Calculated properties

ordered In0.75Ga0.25Se (space group R3m) was studied in HSE06+D3(BJ), where its calculated widest gap near the Fermi level equals 1.125 eV and its calculated gap between filled and empty levels equals 1.125 eV.

Within r2SCAN meta-GGA, Ru replacing Fe in Fe3Ge (space group Pm-3m) (1 in every 24 substituted) is found to have a density of states within about 0.4 eV of the Fermi level of 0.487 states/eV per atom, a spin polarisation near the Fermi level of -8.29 % and a largest spin moment on one atom of 2.794 μB.

Ba6Pt2PdAu (space group R3) was studied in r2SCAN meta-GGA, where its density of states within about 0.4 eV of the Fermi level equals 0.602 states/eV per atom.

Ba5V5O14 (space group P-3m1) was studied in WC, where its density of states within about 0.4 eV of the Fermi level equals 0.347 states/eV per atom, its spin polarisation near the Fermi level equals 50.45 % and its largest spin moment on one atom equals 1.917 μB.

Within HLE16, SrCaMgAsSb (space group Cmc2_1) is found to have a mean electron mass of 0.40 electron masses.

USbSe (space group P4/nmm) was studied in HSE06 hybrid DFT, where its density of states within about 0.2 eV of the Fermi level equals 0.310 states/eV per atom, its spin polarisation near the Fermi level equals 50.19 % and its largest spin moment on one atom equals 2.551 μB. When USbSe (P4/nmm) is measured, the ordered moment is 1.5 μB (ZrSiS type, for U).

A neutral vacant Ge site in CaCu2GaGe (space group Imm2) (cell size N_atoms = 25) was studied in r2SCAN meta-GGA, where its mean outward shift of the defect site's first shell of neighbours equals -0.143 Å and its largest shift of a host atom equals 0.383 Å.

A neutral Si vacancy (next to 1 Mo, 5 Si and 4 Ti) in TiWMo2Si8 (space group P4/mmm) (48-atom cell, from the pure elements) was studied in HSE06 hybrid DFT (remark: doubtful: it includes the strain energy of another functional's geometry), where its defect formation energy equals 2.62 eV.

Neutral interstitial O in ordered Sn0.5Ge0.25Si0.25O2 (space group Imm2) (vs. pure elements, 36 atoms/cell) was studied in r2SCAN+D3(BJ)-ATM (remark: doubtful: it includes the strain energy of another functional's geometry), where its defect formation energy equals 2.28 eV.

Within r2SCAN meta-GGA, ordered ScIn0.5Ga0.5O3 (space group R-3) is found to have an energy of formation of -2.82 eV per atom.

AlB3P2As2 (space group P3m1) was studied in MACE-MPA-0 (machine-learned potential) (remark: doubtful: it relaxed to a cell whose proportions differ from the given one's by over 8%), where its elastic constant C44 equals 37.80 GPa, its Poisson's ratio (Hill average) equals 0.321, its Vickers hardness (empirical estimate) equals 6.302 GPa, its longitudinal speed of sound in a polycrystal equals 6.375 km/s, its transverse speed of sound in a polycrystal equals 3.274 km/s and its elastic Debye temperature equals 448.1 K.

Within TM, P replacing Te in Hf3S3Se2Te (space group P3m1) (1 in every 4 substituted) (remark: doubtful: it includes the strain energy of another functional's geometry) is found to have a substitution energy of 0.86 eV.

Within r2SCAN meta-GGA, Bi replacing Ge in Ag2In2GeSe6 (space group Cc) (1 in every 4 substituted) is found to have a lattice constant a of 12.95 Å, a lattice constant b of 7.676 Å, a lattice constant c of 12.88 Å, a mean distance from the doped site to its 4 nearest neighbours of 2.662 Å and a change in volume per atom of 2.247 %.

A neutral vacant As site in NpAsSe (space group P4/nmm) (vs. pure elements, 24 atoms/cell) was studied in PET-OMat-S (machine-learned potential), where its defect formation energy equals 1.42 eV.

Within rev-vdW-DF2, a neutral vacant Ti site (site 1 of 2) in ordered TiMoS0.5Se3.5 (space group P3m1) (cell size N_atoms = 36) (remark: doubtful: the cells may differ in a second way, such as a distortion that only some of them made, so their differences needn't come from the stated change) is found to have a density of states within about 0.4 eV of the Fermi level of 0.348 states/eV per atom.

MgCu2Se2 (space group R-3m) was studied in MVS, where its calculated band gap equals 1.31 eV.